Compound & Case & Functional & Remark & Change in apparent activation energy relative to the clean surface, both measured from the gas phase [eV] \\
\hline
reaction RuCp2* → Ru(Cp)* + (Cp)* on Ru(0001) precovered with 3.8 NH per nm² & periodic surface cell of 1.59 square nanometres & optB88-vdW//rev-vdW-DF2 & the same calculation in rev-vdW-DF2 missed its lab check on clean surfaces' barriers; the saddle is mainly another motion than the bond's breaking; it binds differently on the clean surface; the clean surface's value is doubtful & 0.60 \\